Calculated properties

According to one-shot HSE06 on r2SCAN+rVV10 orbitals and geometries, a free-standing (010) film of 6 cation layers cut from polar orthorhombic (Pca21) HfO2 (polar axis c, with 1 H2O taken up on each face per 26 Å² cell) (remark: not checked against measurements) has an energy measured from the monoclinic (P21/c) bulk and a reservoir of free H2O at 0 K of 296.5 meV per cation and an energy of the uncleaved crystal above the bulk monoclinic phase (space group P21/c) of 71.9 meV per cation. According to r2SCAN+rVV10, a free-standing (201) film of 8 cation layers cut from antipolar orthorhombic (Pbca) ZrO2 (indexed on a 10.1 × 5.3 × 5.1 Å cell, with 3 H2O taken up on each face per 75 Å² cell) (remark: not checked against measurements) has an energy measured from the monoclinic (P21/c) bulk and a reservoir of free H2O at 0 K of 210.9 meV per cation and an energy of the uncleaved crystal above the bulk monoclinic phase (space group P21/c) of 21.0 meV per cation. At the r2SCAN on r2SCAN+rVV10 geometries level, an unsupported (101) nanosheet comprising 5 cationic layers of t-Hf0.5Zr0.5O2 (P42/nmc) (indices in the a, b, c = 3.6, 3.6, 5.2 Å setting, Hf/Zr alternating plane by plane, after adsorption of 4 H2O per side per 45 Å² cell) (remark: not checked against measurements; it may have no barrier to the lower form; only metastable) shows an energy measured from the monoclinic (P21/c) bulk and a reservoir of free H2O at 0 K of 23.6 meV per cation.